1. the reaction SiHF2* → SiF2* + H* on Si/Ti-terminated C54-TiSi2(131) (axes a < b < c): optB88-vdW//rev-vdW-DF2 (remark: not checked against measurements) ΔrE for separately adsorbed species 0.16 eV